Simulation summary

vdW-DF-C09 gives SbAlI6 in C2/m a directionally averaged hole effective mass (harmonic mean) of 2.123 m₀.

rVV10 gives orthorhombic CBrN in Pmmn, orthorhombic (in the CClN lattice) a calculated VBM–CBM gap of 4.4 eV.